Computed values

r²SCAN+rVV10 predicts that Sn-doped polar orthorhombic (Pca2_1) ZrO₂ with Sn on 6.25% of the cation sites and uncompensated vacancies on 3.12% of the O sites (stress-free, one quasi-random Zr30Sn2O62 cell, single domain, axis 1 the long one and 3 along the polarization as counted from fluorite) (remark: not checked against measurements) has an elastic constant C44 of 79 GPa, an elastic constant C55 of 80 GPa and an elastic constant C66 of 105 GPa.
transition-state theory on CCSD(T)//PBE0-D3(BJ) predicts that the gas-phase reaction SbH2(SH) → SbH + H2S (remark: not checked against measurements; the products need a change of spin) has a log10 of the high-pressure rate constant in s⁻¹ (200 °C) of -5.4, a log10 of the high-pressure rate constant in s⁻¹ (300 °C) of -2.1 and a log10 of the high-pressure rate constant in s⁻¹ (400 °C) of 0.2.
r²SCAN+rVV10 predicts that the reaction SiH3Cl → SiH3* + Cl* on Si(100)-p(2×2) (bare surface, buckled dimers) (1.18 nm² cell) has a Si-Si distance at the transition state (a bond that the reaction forms) of 2.92 Å, a Cl-Si distance at the transition state (a bond that the reaction forms) of 2.32 Å, a Si-Cl distance at the transition state (a bond that the reaction breaks) of 2.23 Å, a lower bound on the transition state's imaginary frequency of 126 cm-1 and a zero-point correction to the transition-state energy (relative to the separated reactants) of 0.01 eV.
r²SCAN+rVV10//rev-vdW-DF2 predicts that Al(CH₃)Cl₂(ads) on IrAl(110) with Al/Ir termination (remark: the same calculation in rev-vdW-DF2 missed its lab check) has an adsorption energy (negative if bound) of -2.15 eV and a formation energy (against Al(s), CH4(g), HCl(g) and H2(g)) of -3.70 eV.
CCSD(T)//ωB97X-D3(BJ) gives gaseous MnO (name: manganese monoxide) a vertical ionization energy of 8.80 eV.
HSE06 on r²SCAN geometries predicts that an O atom (bonded to 1 In and 2 Ga at 1.85 to 2.13 Å) (the highest in coupling of 3 such) in amorphous In-Ga-O with In:Ga = 1:5 (defect-free, quenched sample 2) (remark: such values missed their lab check; a learned potential made the glass) has a quadrupole coupling C_Q of ¹⁷O of 6.03 MHz.
r²SCAN+rVV10 gives the etch step *NH + HF(g) → F (on 1 Si) + *NH-H (HF splitting its H-F bond; once the site has reacted with 1 HF) on clean β-Si₃N₄(10-10) surface (1.32 nm² cell) (remark: the surface is metastable, as it has a lower form) a change in the cell's outward dipole (with the products adsorbed, from the surface before the step) of -0.07 e Å.
transition-state theory with Eckart tunneling on PW6B95-D3(BJ)//ωB97X-D3(BJ) gives gas-phase ligand exchange between Al(C₂H₅)₃ and SiH₂Cl₂ to form Al(C₂H₅)₂Cl and SiH₂ClCH₂CH₃ (remark: not checked against measurements) a log10 of the rate constant in cm³ molecule⁻¹ s⁻¹ (100 °C, high-pressure limit) of -21.2, a log10 of the rate constant in cm³ molecule⁻¹ s⁻¹ (200 °C, high-pressure limit) of -20.1, a log10 of the rate constant in cm³ molecule⁻¹ s⁻¹ (300 °C, high-pressure limit) of -19.3 and a log10 of the rate constant in cm³ molecule⁻¹ s⁻¹ (400 °C, high-pressure limit) of -18.7.